Calculated properties

When the reaction AsH3(g) + H* → AsH2* + H2(g) (exchange with a surface group; the two bonds swap partners) at a surface Si atom on H-covered Si(111) (1.15 nm² cell) is calculated with transition-state theory on RPBE//r²SCAN+rVV10 (remark: not checked against measurements), the log10 of the number of barrier crossings per second per free site from the gas at 1 Torr and 400 °C is -13.0, the log10 of the number of barrier crossings per second per free site from the gas at 1 Torr and 600 °C is -9.2, the log10 of the number of barrier crossings per second per free site from the gas at 1 Torr and 800 °C is -6.8 and the log10 of the number of barrier crossings per second per free site from the gas at 1 Torr and 1000 °C is -5.1. We ran transition-state theory on r²SCAN+rVV10 on the reaction O-Si(nPr)(OMe)2* + H2O → O-Si(nPr)(OH)(OMe)* + MeOH (co-reactant's ligand exchange; following O-H* + Si(nPr)(OMe)3 → O-Si(nPr)(OMe)2* + MeOH; the grafted Si is bonded to one O of the surface) on OH-terminated amorphous SiO2 (4.1 OH/nm²) (in-plane supercell area 1.45 nm²) (remark: this method missed its lab check on barriers; one patch of a glass that a learned potential made) and found that its log10 of the number of barrier crossings per second per free site from the gas at 1 Torr, 100 °C is -6.5, its log10 of the number of barrier crossings per second per free site from the gas at 1 Torr, 200 °C is -4.9, its log10 of the number of barrier crossings per second per free site from the gas at 1 Torr, 300 °C is -3.8, its log10 of the number of barrier crossings per second per free site from the gas at 1 Torr, 400 °C is -3.1, its log10(k/s⁻¹) from the adsorbed state at 100 °C is -0.4 and its log10(k/s⁻¹) from the adsorbed state at 200 °C is 2.2.